the second transition state in the aqueous cleavage of the Si-O bond of SiF-O at a corner of the prism Si6O9, on the edge between its two triangles, whose other corners bear H (a cluster model of SiO2) by F⁻, 3 further explicit waters, etchant at 1 mol/L, associative path; at this point: Si-O forms | ωB97M-V/SMD//B3LYP-D4 | Si-O Wiberg bond order (bond to the leaving group) 0.63 | intrinsic atomic orbital charge on the central Si 1.94 e | intrinsic atomic orbital charge on the leaving O -1.01 e | Si-O Wiberg bond order (forming bond) 0.05
I in place of one Si atom 0.7 Å below the Si/Ti-terminated TiSi(210) surface, axes b < c < a, I relaxes off the site | r2SCAN+rVV10 on rescaled rev-vdW-DF2 geometries (remark: the same calculation in rev-vdW-DF2 missed its lab check on pure metals) | substitution energy (I taken from gaseous HI minus ½ H2, Si returned to solid Si) 0.14 eV | segregation energy (from the like site 5.0 Å deep, negative if this site is favored) -3.94 eV
polar orthorhombic (Pca21) HfO2 with uncompensated vacancies on 3.12% of the O sites, (001) film at +2% biaxial strain, Hf32O62 cell, lowest unconstrained path found for polarization reversal in 32 formula units | LDA (remark: not checked against measurements; the path passes a structure below both polar states; the saddle is unconfirmed; its saddle is one of uniform reversal; a path that begins at a vacancy wasn't tried) | switching barrier 39.4 meV per formula unit
GaSb (space group F-43m), interstitial sodium atom at a (110)-oriented antiphase boundary, +1 charge state, referenced to its preferred site in the bulk | HSE06 on r2SCAN geometries (VASP) (remark: not checked against measurements) | site energy (1.1 Å from the fault's middle, beside 3 Ga and 1 Sb) 0.049 eV | site energy (3.2 Å from the fault's middle, beside 4 Ga and 6 Sb) -0.053 eV
stepped Nb(110) surface with a single Mo adatom at a close-packed step | transition-state theory on PBEsol (remark: the same calculation in r2SCAN+rVV10 missed its lab check on barriers; the adatom is metastable, as it's lower once it enters or rearranges the surface; the prefactor is assumed, and may be tenfold off) | rate per path of descending the step by exchange (25 °C) 1.8e+09 s⁻¹ | rate per path of descending the step by exchange (100 °C) 7.1e+09 s⁻¹ | rate per path of descending the step by exchange (250 °C) 3.4e+10 s⁻¹ | rate per path of descending the step by exchange (400 °C) 8.2e+10 s⁻¹
diamond (C), O-vacancy complex (OC–VC), most favourable atomic arrangement for each defect charge | DD-r2SCAN | transition level above valence band (+1/0) 1.88 eV | pressure coefficient of the transition level's height above the valence band (+1/0) -3 meV/GPa | pressure coefficient of the transition level's depth below the conduction band (+1/0) 8 meV/GPa
SiO2(0001) (α-quartz, bare, siloxane termination), reaction ZrCl4 → ZrCl3* + Cl* (dissociative adsorption), 1.44 nm² surface cell | HSE06-D3(BJ)//r2SCAN+rVV10 (remark: r2SCAN+rVV10 missed its lab check on barriers; another bond may react more easily; may be largely strain) | reverse barrier 0.02 eV
the reaction AlH3(N(CH3)3)* → AlH3* + N(CH3)3* on Al-terminated Al3Ta(110) precovered with 7.2 Br per nm², 1.4 nm² cell | harmonic transition-state theory on rev-vdW-DF2 (remark: this method missed its lab check on clean surfaces' barriers; the layer has a lower arrangement that the search missed; the surface itself rearranges; may include a further rebuilding of the surface; the saddle is mainly another motion than the bond's breaking; may be too fast, as any rise to the separated fragments isn't counted) | log10 of the reaction probability per collision from the gas (300 °C, if the layer doesn't block it) -0.8
clean (110)-oriented InAs surface, surface In atom (bonded to H and 3 As; 0.1 Å below the adsorbate-free surface's top heavy atom) beside the adsorbed product of the step H2 → H* + H* (H2 dissociates at a bond to H), surface coverage 0.64 nm⁻² | PBEsol ΔSCF on r2SCAN+rVV10 geometries (remark: its lab check passed, but had no case like this; the product may have lower forms) | core-level In 3d5/2 binding-energy shift (relative to the substrate's own line) -0.12 eV
interstitial N at the Σ5 (310)[001] symmetric tilt grain boundary in fcc Cu, one N atom per 0.20 nm² of boundary, pulled along its normal at 0 K with the lateral lattice held, 40-site bicrystal 3.6 Å across at its narrowest with boundaries 12 Å apart | RPBE (remark: not checked against measurements; usually a few % past an instability) | ideal tensile strength (the highest normal stress) 9.4 GPa
α-Al2O3(1-102) after hydroxylation, with 4.1 OH/nm² in terminal and 4.1 OH/nm² in bridging positions, surface Al atom (bonded to 4 O, and to O of the adsorbate; 0.7 Å below the adsorbate-free surface's top heavy atom) beside intact adsorbed acetic acid, surface coverage 0.82 nm⁻² | PBEsol ΔSCF on r2SCAN+rVV10 geometries (remark: a bond of the surface opens) | core-level Al 2p3/2 binding-energy shift (relative to the substrate's own line) 0.77 eV
aqueous cleavage of the Ge-Si bond of Ge(OH)-Si at a corner of a ten-atom cage cut from silicon and capped with H, as on a (111) face, with Si elsewhere (a cluster model of SiGe) by OH⁻, 3 additional explicit H₂O, etchant at 1 mol L⁻¹, associative reaction path | ωB97M-V/SMD//B3LYP-D4 (remark: this method missed its lab check; ωB97M-V's barriers for Ge and SiGe are far above those from measured etch rates) | Gibbs energy barrier at 25 °C (largest rise from the reactants or any minimum reached first) 97.1 kJ/mol | log10 of the Eyring rate per bond in s⁻¹ (25 °C, 1 mol/L of etchant) -4.2 | log10 of the second-order Eyring rate constant per bond in L mol⁻¹ s⁻¹ (25 °C, dilute limit) -4.2
wurtzite BeO, O vacancy (VO), overall spin moment 1 μB when the defect charge is -3, 0 μB when it is -4, metastable arrangement when it is -3 | HISS (remark: one charge is never the lowest (negative U); the same atoms are lower as another defect; an unsure charge correction; this method missed its lab check) | transition level above valence band (-3/-4) 9.48 eV | transition level below conduction band (-3/-4) 1.36 eV
amorphous In-Ga-Zn-O (In:Ga:Zn = 5:1:6), In atom (neighbours O at 2.05, 2.11, 2.12, 2.22 and 2.26 Å; nearest metal Zn at 3.01 Å; 2.66 Å from the defect) at interstitial H (charge +1; as a hydroxyl; nearest metals Ga at 2.6 Å, In at 2.7 Å, In at 2.8 Å, In at 2.9 Å and Zn at 3.3 Å) | HSE06 ΔSCF on r2SCAN geometries (remark: not checked against measurements; a learned potential made the glass; without the cell's charged background, about 0.2 eV higher per unit of positive charge) | core-level In 3d binding-energy shift (relative to its element's mean in the defect-free film) 0.53 eV
clean β-Si3N4(0001) slab, C atom (in C6H14NSi; bonded to H, N and 2 C; one of 2 alike) of reacted SiH3(NiPr2) (split into C6H14NSi (on N and Si), H (on Si) and 2 × H (on N)), surface coverage 0.67 nm⁻² | PBEsol ΔSCF on r2SCAN+rVV10 geometries (remark: not checked against measurements; the surface is metastable, as it has a lower form; other products may be lower) | core-level C 1s binding-energy shift (relative to C bonded to H, N and 2 C in gaseous SiH3(NiPr2)) -0.26 eV
a single Hf adatom at a B step (with a triangular microfacet) of Ag(111) | r2SCAN+rVV10 (remark: the adatom is metastable, as it's lower once it enters or rearranges the surface) | distance to the nearest Ag atom (at the step's foot) 2.69 Å | Bader charge (at the step's foot) 1.27 e | magnitude of its Hirshfeld spin moment (at the step's foot) 0.54 μB
amorphous ZrSiO4, one H2 molecule, at one cell's bottleneck, in a ring of 3 Zr, 3 Si and 6 O atoms, centred 1.27 Å from the nearest atom of the undisturbed glass, closest contact H to O 1.94 Å | r2SCAN+rVV10 (remark: a learned potential made the glass; bonds of the glass change) | length of the hop over the barrier 2.5 Å | largest net move of an atom of the glass in the hop over the barrier 0.5 Å | barrier of that single hop from its shallower side (at coarser settings) 0.35 eV | barrier of that single hop from its deeper side (at coarser settings) 0.52 eV
O migration toward the Co/Si-terminated (100) face of CoSi from just beneath it, least tightly bound of 4 adsorbed O per cell (5.1 per nm²), returning to its most stable surface site from its most stable site up to 2.15 Å below, with the others kept on the surface | rev-vdW-DF2 + harmonic transition-state theory (remark: not checked against measurements; rough, as the saddle is mainly a motion of other atoms; the saddle leads to a state with another adatom moved) | log10 of the rate constant in s⁻¹ (200 °C) 11.2 | log10 of the rate constant in s⁻¹ (300 °C) 11.6 | log10 of the rate constant in s⁻¹ (400 °C) 11.8
antipolar orthorhombic Hf0.5Zr0.5O2 (space group Pbca) with substitutional strontium at 3.12% of cation sites, charge-compensating vacancies at 1.56% of O sites and uncompensated vacancies at another 1.56% of O sites, zero pressure, one Zr16Hf15SrO62 SQS | HSE06 on r2SCAN+rVV10 geometries (remark: not checked against measurements) | highest filled level relative to the polar Pca21 phase's (aligned at the anions) 0.08 eV | lowest empty level relative to the polar Pca21 phase's (aligned at the anions) 0.04 eV
Be-substituted InSb (F-43m, 3.12% Be occupancy on the In site, 4.5×10²⁰ cm⁻³), non-SOC calculation, ordered array of charge-neutral dopants, undoped r2SCAN+rVV10 cell parameters | r2SCAN (remark: the same calculation in HSE06 missed its lab check) | rise of the absorption edge (undoped host with as many holes in rigid bands) 0.404 eV | optical effective mass (undoped host with as many holes in rigid bands) 0.375 m_e | unscreened plasma energy (undoped host with as many holes in rigid bands) 1.29 eV
cubic ZnS (F-43m) doped with Cl on 3.12% of the S sites (8.0×10²⁰ cm⁻³), periodic charge-neutral doping, pristine r2SCAN lattice constants, SOC not included | TASK on r2SCAN geometries (remark: the same calculation in HSE06 missed its lab check; the sampled k-points may miss some valleys) | Fermi level above the valence band edge 4.601 eV | rise of the absorption edge 0.905 eV | optical effective mass of the electrons 0.502 m_e | unscreened plasma energy 1.48 eV
reaction of ZnH(C2H5) with H2 to form ZnH2 and C2H6 in the gas phase | r2SCAN-D4//ωB97X-D3(BJ) (remark: the same calculation in ωB97M-V missed its lab check on activation energies) | activation enthalpy at 298 K (from separated reactants, singlet path) 144.8 kJ/mol
S on N's site with added H near the interface of Al2O3 on GaN(0001), 4.1 Å into the GaN from interface 1, the Ga face, (0001), of GaN against Al2O3 | r2SCAN (remark: one site in one model; not checked against measurements) | binding energy (positive if bound) relative to a free H atom (charge +1 before and after) -0.35 eV | binding energy (positive if bound) relative to a free H atom (Fermi level at the CBM of GaN) 0.96 eV
vitreous InGaZnO4, reaction In-O + H2 → In-H + H-O of one molecule with one In-O bond, one In–O bond (2.09 Å, chosen for a low saddle-point energy), In under attack 5-fold coordinated by O, leaving O shared by 1 Zn and 2 In at 93° and 132° to the bond | r2SCAN on r2SCAN+rVV10 geometries (remark: not checked against measurements; a learned potential made the glass; other bonds change too; the search is unsure in glasses with a metal; includes a lasting rearrangement of the glass) | energy of the molecule beside the bond before it reacts (relative to the free gas and the empty glass) 0.47 eV